First-principles data

Formula  Symmetry  Case  Theory  DOS within ~0.4 eV of E_F [states/eV per atom]
TiPd6In  No. 123  substitutional vanadium on the Ti site, site fraction 1/4  PBEsol  0.529